Computed values

PET-OMat-S (machine-learned potential) predicts that Fe3Ni4Co (No. 35) (remark: without LO-TO splitting) has a top optical phonon of 293 cm⁻¹.
MACE-MPA-0 (machine-learned potential) predicts that Co2Zr2Sc3 (No. 12) (remark: without LO-TO splitting) has a top optical phonon of 193 cm⁻¹.
HSE06 hybrid DFT predicts that NiCoLa2C (No. 123) (remark: without LO-TO splitting) has a top optical phonon of 788 cm⁻¹.
PET-MAD-S 1.6 (machine-learned potential) predicts that Al6W2Ti (No. 21) (remark: without LO-TO splitting) has a top optical phonon of 387 cm⁻¹.
PET-OMat-S (machine-learned potential) predicts that La4Au3Cu (Pmm2) (remark: without LO-TO splitting) has a top optical phonon of 112 cm⁻¹.
PET-OMAD-S (machine-learned potential) gives B2 AgSc (No. 221) (remark: without LO-TO splitting) a top optical phonon of 171 cm⁻¹.
MACE-MPA-0 (machine-learned potential) predicts that Ca2RuAsO6 (C2/m) (remark: without LO-TO splitting) has a top optical phonon of 508 cm⁻¹.
MACE-MPA-0+D3(BJ) (machine-learned potential) predicts that C8H4N2Se2 (No. 14) (at 1 GPa) (remark: without LO-TO splitting) has a top optical phonon of 3152 cm⁻¹.
SevenNet-l3i5 (machine-learned potential) gives SnIn2PtO6 (No. 146) (remark: without LO-TO splitting) a top optical phonon of 517 cm⁻¹.
GGA-PBEsol predicts that Lu5GdN6 (No. 12) (remark: without LO-TO splitting) has a top optical phonon of 578 cm⁻¹.
SevenNet-l3i5 (machine-learned potential) predicts that Ni3Co (No. 59) (remark: without LO-TO splitting) has a top optical phonon of 322 cm⁻¹.
PET-OMat-S (machine-learned potential) predicts that Ni7Ta (No. 139) (remark: without LO-TO splitting) has a top optical phonon of 262 cm⁻¹.